- MoO2Cl2* → MoO2Cl* + Cl* on Mo(110) precovered with 3.6 C2H5/nm², 1.12 nm² cell: rev-vdW-DF2 (remark: this method missed its lab check on clean surfaces' barriers; it may split as it lands; no saddle, and the path may rise further) activation energy along the proposed path, from the adsorbed reactant 0.16 eV
- PH3 adsorbate on the clean (111) surface of aluminum, coverage 0.91 per nm², intact: RPBE (remark: the same calculation in r2SCAN+rVV10 missed its lab check) adsorption energy (negative if bound) -0.07 eV
- methylated amorphous SiO2 as a model for SiOCH, with 2.8 Si–CH3 nm⁻² and 1.4 OH nm⁻², bis(2,4-dimethylpentadienyl)ruthenium adsorbed on a full inhibitor layer of acetic acid (bound by AcOH + OH* → C2H3O2* + H2O; 0.7 per nm²), 1.45 nm² cell, gas at 10 Pa: transition-state theory on ωB97M-V//r²SCAN+rVV10 (remark: not checked against measurements; one patch of a glass that a learned potential made; the slab may have a lower form; with estimated vibrations) lg θ_eq for molecular adsorption at 250 °C, with no reactions considered -9.0
- Si nitride Si-N bond cleavage by F⁻ (Si(NHSiH3)2(NH2)-NHSiH3 cluster, water as solvent), 3 further explicit waters, etchant at 1 mol/L, associative path: PBE0-D3(BJ)/SMD//B3LYP-D4 (remark: this method missed its lab check) free energy of the pre-reaction complex with respect to the isolated reactants at 25 °C 17.8 kJ/mol, G(TS1) − G(separated reactants) for Si–F formation at 25 °C 56.2 kJ/mol, free energy of intermediate 1 (adduct) at 25 °C with respect to the separated reactants 44.9 kJ/mol, ΔG of TS2 vs. separated reactants (H transfer, 25 °C) 69.6 kJ/mol, Gibbs free energy of the second intermediate (adduct) relative to the separated reactants at 25 °C 70.7 kJ/mol, TS3 free energy vs. free reactants (Si-N bond rupture, 25 °C) 83.0 kJ/mol